Simulation summary

[r2SCAN] Cu7PtAu in Imm2, +0.8% (100) biaxial strain: largest Au–ligand distance in the first coordination shell = 2.700 angstrom, (100) out-of-plane strain = -0.822 %
[r2SCAN] TiAu6Sn in C2/m, +2.25% (001) biaxial strain: largest Au–ligand distance in the first coordination shell = 3.087 angstrom, (001) out-of-plane strain = -3.659 %